Calculated properties

According to TM, VTi3C2N2 (P4/mmm, No. 123) has a density of states within about 0.4 eV of the Fermi level of 0.434 states/eV per atom. According to SCAN+rVV10, Sr6IrPt (P-31c) has a density of states within about 0.4 eV of the Fermi level of 0.586 states/eV per atom. According to DFT-r2SCAN, Se substituting for Te (12-fold site) in Pd20Te7 (R-3) (1 in 14) has a density of states within about 0.4 eV of the Fermi level of 0.428 states/eV per atom. At the DFT-r2SCAN level, substitutional Pb on the Mo site (Pb_Mo) (site 2 of 3) in intermetallic Ti2Mo5 (R-3m, No. 166) (1 in every 20 substituted) shows a density of states within about 0.4 eV of the Fermi level of 0.780 states/eV per atom. At the DFT-HSE06 level, a neutral missing Sr atom (V_Sr) in strontium manganese phosphide SrMnP (P4/nmm, No. 129) (24 atoms per supercell) shows a density of states within about 0.4 eV of the Fermi level of 0.330 states/eV per atom, a spin polarisation near the Fermi level of -39.12 %, a net spin moment of the cell of 17.55 μB and a largest spin moment on one atom of 2.476 μB. According to r2SCAN+rVV10, substitutional Ru on the Fe site (Ru_Fe) in intermetallic FeIr3 (Pm-3m, No. 221) (1 in every 8 substituted) has a density of states within about 0.4 eV of the Fermi level of 0.861 states/eV per atom, a spin polarisation near the Fermi level of 15.84 %, a net spin moment of the cell of 26.83 μB and a largest spin moment on one atom of 3.395 μB. According to DFT-HSE06, a neutral Co antisite on the B site (Co_B) (site 1 of 2) in magnesium scandium cobalt boride MgScCo4B4 (P4/mmm, No. 123) (40 atoms per supercell) has a density of states within about 0.4 eV of the Fermi level of 0.284 states/eV per atom. According to DFT-HSE06, a neutral Y antisite on the Ca site (Y_Ca) in intermetallic CaY2Al9 (R-3m, No. 166) (48 atoms per supercell) has a density of states within about 0.4 eV of the Fermi level of 0.383 states/eV per atom.